Simulation summary

crystal & space group & system & functional & remark & result & observed \\
\hline
monoclinic AgBaSbSe3 & P21/m & - & HISS+SOC & doubtful & orientationally averaged effective hole mass (harmonic average) 0.899 m_0 & - \\
tetragonal Ga2Ti6N & P4/mmm & neutral B in an interstitial position, periodic cell with 36 atoms & HSE & - & density of states N(E) averaged over approximately EF ± 0.4 eV 0.631 states/eV per atom & - \\
tetragonal AuPt5 & P4/mmm & - & TM & - & density of states N(E) averaged over approximately EF ± 0.2 eV 1.490 states/eV per atom & - \\
monoclinic LuTaO4 (lutetium orthotantalate) & P21/c & neutral interstitial Ta, 48-atom simulation cell, with respect to the elemental phases & GGA-PBEsol & - & defect formation energy 4.7 eV & - \\
Hf2TiSnS8 & C2/m & sheet, 1 layer & HSE06+D3(BJ) & - & electron affinity (EA) 5.5 eV & - \\
monoclinic Au4Sr2Ba2AsP3 & C2 & - & r²SCAN & - & theoretical Eg 0.0 eV & - \\
trigonal InMgCa & P31m & - & r²SCAN & - & lattice parameter a 8.041 Å; c 4.407 Å & - \\
hcp elemental iron & P63/mmc & substitutional Co atom, sublattice concentration 1/36 & GGA-PBEsol & doubtful: it relaxed to a cell whose proportions differ from the given one's by over 8% & density of states N(E) averaged over approximately EF ± 0.4 eV 1.250 states/eV per atom; spin polarization P close to the Fermi level 0.50 %; cell spin magnetic moment 0.609 Bohr magnetons; largest atomic spin magnetic moment 0.714 Bohr magnetons & - \\
orthorhombic Sn2Ba2S3O3 & Fmmm & - & HSE & doubtful: it includes the strain energy of another functional's geometry & mixing energy relative to BaSnO3 and BaSnS3 in the Pm-3m structure 146.1 meV per atom & - \\
body-centered cubic elemental tantalum & - & - & GGA-PBEsol & - & bulk modulus 205 GPa & bulk modulus 196.3 GPa (bcc, polycrystal, 298 K) \\
orthorhombic Cd3MgSeTe3 & Amm2 & S substitutional on Se, sublattice concentration 1/4 & r²SCAN+D3(BJ) & - & theoretical largest spacing between adjacent energy levels near the Fermi level 1.191 eV; theoretical highest occupied to lowest unoccupied eigenvalue gap 1.191 eV & - \\
Ti2CSb & R-3m & neutral Ti vacancy, 28-atom cell, from the pure elements & r²SCAN+rVV10 & - & defect formation energy 3.1 eV & - \\
In5Al2N2P5 & Imm2 & neutral P-on-N antisite (next to 2 Al and 2 In), 28-atom cell, from the pure elements & GGA-PBEsol & - & defect formation energy -0.5 eV & - \\
Ca3Ir2Si4 & C2/m & Sr substituting for Ca (8-fold site), 1 in 9 & r²SCAN+rVV10 & - & density of states N(E) averaged over approximately EF ± 0.4 eV 0.388 states/eV per atom & - \\
InAl4AsSb4 & Imm2 & - & GGA-PBEsol & - & volume 29 Å³/atom & - \\
orthorhombic Y2MgO4 & Imma & Zr substitutional on Y (6-fold site), sublattice concentration 1/8 & HSE & doubtful & cell spin magnetic moment 0.250 Bohr magnetons; largest atomic spin magnetic moment 0.103 Bohr magnetons & - \\
MoCo3 & I4/mmm & Fe substituting for Co (site 1 of 2), 16.7% Fe & r²SCAN & - & density of states N(E) averaged over approximately EF ± 0.4 eV 0.773 states/eV per atom; spin polarization P close to the Fermi level -26.20 %; cell spin magnetic moment 5.653 Bohr magnetons; largest atomic spin magnetic moment 2.660 Bohr magnetons & - \\
Pd3AuSn & C2/c & - & vdW-DF-cx & doubtful: it includes the strain energy of another functional's geometry & enthalpy of formation -0.3 eV/atom & - \\
tetragonal ZnCs3H5 & I4/mcm & Hg substitutional on Zn, sublattice concentration 1/4 & B3LYP & - & theoretical largest spacing between adjacent energy levels near the Fermi level 4.345 eV; theoretical highest occupied to lowest unoccupied eigenvalue gap 4.345 eV & - \\
In2MnZnF6 & Fm-3m & Sb substituting for Mn, 1 in 4 & LDA+U & doubtful: the moment doesn't fit the electron count, so bands are partly filled on this k-mesh & cell spin magnetic moment 14.59 Bohr magnetons; largest atomic spin magnetic moment 4.670 Bohr magnetons & - \\
orthorhombic CdPb2Te3 & Immm & - & r²SCAN & - & volume 33 Å³/atom & - \\
LiReO3 & R3c & neutral Li-on-Re antisite, 40-atom cell, from the pure elements & GGA-PBEsol & - & defect formation energy -2.0 eV & - \\
L10 NiMn & P4/mmm & - & GGA-PBEsol & - & net spin moment 2.1 μ_B/atom & - \\
trigonal CdKSbCl6 & P312 & - & r²SCAN & doubtful & orientationally averaged effective hole mass (harmonic average) 5.552 m_0 & - \\
FePtPdNi & I-4m2 & - & HSE & - & theoretical Eg 0.0 eV & - \\
tetragonal AuIrBa2Ge & P4/nmm & - & HSE & - & theoretical Eg 0.0 eV & - \\
Ga2Al2NP3 & Cm & - & r²SCAN & - & enthalpy of formation -0.6 eV/atom & - \\
trigonal ZnCd3SSe3 & P3m1 & Bi substitutional on Se (site 2 of 3), sublattice concentration 1/12 & AM05 & doubtful: the moment doesn't fit the electron count, so bands are partly filled on this k-mesh & cell spin magnetic moment 0.667 Bohr magnetons; largest atomic spin magnetic moment 0.192 Bohr magnetons & - \\
rhombohedral Al2Ga6NP7 & R3m & S substitutional on P (site 3 of 7), sublattice concentration 1/21 & LDA & doubtful: it includes the strain energy of another functional's geometry & ΔE_sub -0.1 eV & - \\
rhombohedral SnGe5Si8 & R3m & neutral H in an interstitial position, periodic cell with 42 atoms & r²SCAN & - & maximum atomic displacement in the host lattice 0.359 Å & - \\
CsRbNb2N4 & F-43m & - & r²SCAN & - & volume 22 Å³/atom & - \\
trigonal Cu3Ca2 & P-3m1 & - & PET-MAD-S 1.6 (machine-learned potential) & - & volume 24 Å³/atom & - \\